DFT results

1. pristine Mo(110), reaction [C7H5O2]* + MoO2Cl2 → Cl* + [C7H5O2]MoO2Cl* at a full inhibitor layer of benzoic acid (bound by PhCOOH → C7H5O2* + ½ H2; 2.0 per nm²), 1.54 nm² cell: optB88-vdW//r2SCAN+rVV10 (remark: not checked against measurements; a lower path may exist; from a constrained structure, not a true saddle; the top may be a constrained point on the way into the layer) transition-state energy (relative to the separated reactants) -0.64 eV
2. wurtzite CoO(0001) with 5.7 bridging OH per nm² (a model of cobalt's native oxide), reaction [C4H9O3P]H* + Ru(EtCp)2 → [C4H9O3P]Ru(EtCp)* + EtCpH (Ru(EtCp)2 = bis(ethylcyclopentadienyl)ruthenium) at a full inhibitor layer of butylphosphonic acid (bound by BuPO3H2 → PC4H10O3* + H*; 2.8 per nm²), 1.40 nm² cell: optB88-vdW//r2SCAN+rVV10 (remark: not checked against measurements; an unconfirmed saddle; this method nearly closes the oxide's gap) transition-state energy (relative to the separated reactants) 0.49 eV, activation barrier (from the adsorbed state) 1.79 eV
3. pristine Cu(111), reaction Ru(chd)(CO)3 → Ru(chd)(CO)2* + CO* (Ru(chd)(CO)3 = tricarbonyl(1,3-cyclohexadiene)ruthenium) at a full inhibitor layer of acetylacetone (enol) (bound by Hacac → C5H7O2* + ½ H2; 2.7 per nm²), less one molecule per cell,, 1.48 nm² cell: r2SCAN+rVV10 (remark: not checked against measurements; the inhibitors move aside, over an unknown barrier) transition-state energy (relative to the separated reactants) -0.83 eV, activation barrier (from the adsorbed state) 0.47 eV, shift of the transition-state energy by the inhibitor (inhibited less uninhibited surface, each at its best site) 0.22 eV, reaction energy (from the separated reactants to the adsorbed products) -1.64 eV
4. amorphous HfO2 with 6.7 OH per nm², reaction [C4H9S]* + HfCpCl3 → Cl* + [C4H9S]Hf(C5H5)Cl2 (HfCpCl3 = trichloro(cyclopentadienyl)hafnium) at a full inhibitor layer of butanethiol (bound by BuSH + OH* → C4H9S* + H2O; 3.3 per nm²), less one molecule per cell,, 1.19 nm² cell: HSE06-D3(BJ)//r2SCAN+rVV10 (remark: not checked against measurements; an unconfirmed saddle; one patch of a glass that a learned potential made) transition-state energy (relative to the separated reactants) -0.53 eV, activation barrier (from the adsorbed state) 1.14 eV
5. bare (100) face of TiN, reaction [C5H7O2]* + Zr(NMe2)4 → NMe2* + [C5H7O2]Zr(NMe2)3* (Zr(NMe2)4 = tetrakis(dimethylamido)zirconium) at a full inhibitor layer of acetylacetone (enol) (bound by Hacac → C5H7O2* + ½ H2; 3.4 per nm²), less one molecule per cell,, 1.78 nm² cell: optB88-vdW//r2SCAN+rVV10 (remark: not checked against measurements; the top may be a constrained point on the way into the layer) transition-state energy (relative to the separated reactants) 0.89 eV
6. amorphous MoO<sub>3</sub> with 4.1 OH/nm² (model of the native oxide on Mo), reaction O-[C4H12NSi]* + MoCl5 → O-MoCl4* + [C4H12NSi]Cl at a full inhibitor layer of bis(dimethylamino)dimethylsilane (bound by SiMe2(NMe2)2 + H* → SiC4H12N* + C2H7N; 2.0 per nm²), less one molecule per cell,, 1.46 nm² cell: optB88-vdW//r2SCAN+rVV10 (remark: not checked against measurements; an unconfirmed saddle; one patch of a glass that a learned potential made) transition-state energy (relative to the separated reactants) 0.14 eV, activation barrier (from the adsorbed state) 1.66 eV
7. dried amorphous SiO<sub>2</sub> surface exposing strained Si sites (free OH density 1.4 nm⁻²), reaction [C4H9S]* + Ru(EtCp)2 → EtCp* + [C4H9S]Ru(EtCp) (Ru(EtCp)2 = bis(ethylcyclopentadienyl)ruthenium) at a full inhibitor layer of butanethiol (bound by BuSH → C4H9S* + H*; 0.7 per nm²), 1.45 nm² cell: optB88-vdW//r2SCAN+rVV10 (remark: not checked against measurements; from a constrained structure, not a true saddle; one patch of a glass that a learned potential made; the slab has a lower form) transition-state energy (relative to the separated reactants) 1.76 eV, activation barrier (from the adsorbed state) 2.90 eV
8. (2×2) oxygen-covered Ru(0001) surface (¼ ML in threefold hcp sites), reaction HfCp(NMe2)3 → Hf(C5H5)(NMe2)2* + NMe2* (HfCp(NMe2)3 = (cyclopentadienyl)tris(dimethylamido)hafnium), 1.01 nm² cell: r2SCAN+rVV10 (remark: this method missed its lab check on barriers; crowded by its periodic images) transition-state energy (relative to the separated reactants) -2.31 eV
9. Si<sub>0.5</sub>Ge<sub>0.5</sub>(100) whose mixed Si-Ge dimers bear OH on Si and H on Ge, on alternating sides of the row, reaction O-H* + MoO2Cl2 → O-MoO2Cl* + HCl, 1.22 nm² cell: optB88-vdW//r2SCAN+rVV10 (remark: r2SCAN+rVV10 missed its lab check on barriers; one random arrangement of the alloy) transition-state energy (relative to the separated reactants) -0.30 eV
10. bare W(110), reaction Hf(NMe2)4 → C8H23HfN4* + H* (by C-H scission; Hf(NMe2)4 = tetrakis(dimethylamido)hafnium) at a full inhibitor layer of (3-aminopropyl)triethoxysilane (bound by APTES → SiC7H18NO2* + C2H5O*; 1.3 per nm²), 1.48 nm² cell: optB88-vdW//r2SCAN+rVV10 (remark: not checked against measurements; the reference layer relaxed to a lower form) transition-state energy (relative to the separated reactants) 1.04 eV, shift of the transition-state energy by the inhibitor (inhibited less uninhibited surface, each at its best site) 3.96 eV
11. bare Co(0001), reaction [C4H9O3P]H* + Hf(NMe2)4 → [C4H9O3P]Hf(NMe2)3* + HNMe2 (Hf(NMe2)4 = tetrakis(dimethylamido)hafnium) at a full inhibitor layer of butylphosphonic acid (bound by BuPO3H2 → PC4H10O3* + ½ H2; 5.4 per nm²), less one molecule per cell,, 1.47 nm² cell: rev-vdW-DF2//r2SCAN+rVV10 (remark: not checked against measurements; an unconfirmed saddle) transition-state energy (relative to the separated reactants) 1.42 eV, activation barrier (from the adsorbed state) 2.03 eV
12. (0001) facet of wurtzite-type ZnO bearing 5.6 bridging hydroxyl (OH) groups per square nanometer, reaction O-H* + MoCl5 → O-MoCl4* + HCl, 1.08 nm² cell: r2SCAN+rVV10 (remark: this method missed its lab check on barriers; a higher saddle may lie on the way; the polar slab has an unscreened field; the saddle may be that of another motion) transition-state energy (relative to the separated reactants) -3.16 eV
13. bare (100) face of TiC, reaction Ru(EtCp)2 → C14H17Ru* + H* (by C-H scission; Ru(EtCp)2 = bis(ethylcyclopentadienyl)ruthenium) at a full inhibitor layer of butanethiol (bound by BuSH → C4H9S* + H*; 2.5 per nm²), less one molecule per cell,, 1.21 nm² cell: optB88-vdW//r2SCAN+rVV10 (remark: not checked against measurements; an unconfirmed saddle) transition-state energy (relative to the separated reactants) 0.78 eV, activation barrier (from the adsorbed state) 2.18 eV, shift of the transition-state energy by the inhibitor (inhibited less uninhibited surface, each at its best site) 0.13 eV
14. bare cubic TaN(100), distorted, reaction [C6H6N]* + Ta(NMe2)5 → NMe2* + [C6H6N]Ta(NMe2)4* (Ta(NMe2)5 = pentakis(dimethylamido)tantalum) at a full inhibitor layer of aniline (bound by aniline → C6H6N* + ½ H2; 3.9 per nm²), 1.54 nm² cell: r2SCAN+rVV10 (remark: not checked against measurements; from a constrained structure, not a true saddle; its electronic state is in doubt; the ideal slab's distortion is peculiar to this cell) transition-state energy (relative to the separated reactants) 6.95 eV, activation barrier (from the adsorbed state) 7.67 eV
15. amorphous Al<sub>2</sub>O<sub>3</sub> with 7.2×10¹⁴ OH/cm², reaction O-H* + ZnEt2 → O-ZnEt* + C2H6 (ZnEt2 = diethylzinc) at a full inhibitor layer of (dimethylamino)trimethylsilane (bound by SiMe3(NMe2) + H* → SiC3H9* + C2H7N; 2.7 per nm²), less one molecule per cell,, 1.11 nm² cell: optB88-vdW//r2SCAN+rVV10 (remark: not checked against measurements; one patch of a glass that a learned potential made; the slab has a lower form) transition-state energy (relative to the separated reactants) -0.83 eV, activation barrier (from the adsorbed state) 0.45 eV, shift of the transition-state energy by the inhibitor (inhibited less uninhibited surface, each at its best site) -0.20 eV, reaction energy (from the separated reactants to the adsorbed products) -2.69 eV, reaction energy (from the separated reactants to the separated products) -2.14 eV
16. hydroxylated monoclinic ZrO2(-111), with 4.5 bridging OH per nm², carrying the product of O-H* + Ru(EtCp)(NC4H4) → O-Ru(EtCp)* + pyrrole, reaction Ru(EtCp)* + H2 → RuH(EtCp)* + H* (with that H on an atom that held the fragment), 1.33 nm² cell: optB88-vdW//r2SCAN+rVV10 (remark: not checked against measurements; a barrierless path may exist; the precursor's own reaction is doubtful) transition-state energy (relative to the separated reactants) 0.55 eV
17. amorphous Si<sub>3</sub>N<sub>4</sub>, surface groups: 4.3 NH<sub>2</sub>/nm² + 4.3 NH/nm², reaction N-H* + HfCl4 → N-HfCl3* + HCl at a full inhibitor layer of octylphosphonic acid (bound by OctPO3H2 + NH2* → PC8H18O3* + NH3; 4.3 per nm²), 1.16 nm² cell: HSE06-D3(BJ)//r2SCAN+rVV10 (remark: not checked against measurements; from a constrained structure, not a true saddle; its edge-sharing tetrahedra may be unusually reactive; one patch of a glass that a learned potential made; the slab has a lower form) transition-state energy (relative to the separated reactants) 3.18 eV, activation barrier (from the adsorbed state) 3.67 eV, shift of the transition-state energy by the inhibitor (inhibited less uninhibited surface, each at its best site) 4.68 eV
18. OH/H-terminated Si(100)-(2×1) (one of each per dimer, all OH on the same side of the dimer row), reaction Si-H* + Ru(tmm)(CO)3 → Si-Ru(CO)3(tmm·H)* (Ru(tmm)(CO)3 = tricarbonyl(trimethylenemethane)ruthenium) at a full inhibitor layer of (dimethylamino)trimethylsilane (bound by SiMe3(NMe2) + H* → SiC3H9* + C2H7N; 3.4 per nm²), less one molecule per cell,, 1.18 nm² cell: HSE06-D3(BJ)//r2SCAN+rVV10 (remark: not checked against measurements) transition-state energy (relative to the separated reactants) 2.30 eV, activation barrier (from the adsorbed state) 3.09 eV, shift of the transition-state energy by the inhibitor (inhibited less uninhibited surface, each at its best site) 1.22 eV, reaction energy (from the separated reactants to the adsorbed products) 0.79 eV
19. pristine Pt(111), reaction [C2H3O2]* + MoO2Cl2 → Cl* + [C2H3O2]MoO2Cl* at a full inhibitor layer of acetic acid (bound by AcOH → C2H3O2* + ½ H2; 7.2 per nm²), 1.67 nm² cell: rev-vdW-DF2//r2SCAN+rVV10 (remark: not checked against measurements) transition-state energy (relative to the separated reactants) 1.21 eV, activation barrier (from the adsorbed state) 1.73 eV
20. amorphous InGaZnO<sub>4</sub> with 6.9×10¹⁴ OH/cm², reaction MoF6 → MoF5* + F* (with one of the surface's O pulled off it and onto the Mo), 1.16 nm² cell: optB88-vdW//r2SCAN+rVV10 (remark: r2SCAN+rVV10 missed its lab check on barriers; an approximate top, which may be no true saddle; one patch of a glass that a learned potential made; other bonds change too; the saddle covers only part of the step; the saddle may be that of another motion; the slab has a lower form) transition-state energy (relative to the separated reactants) -1.90 eV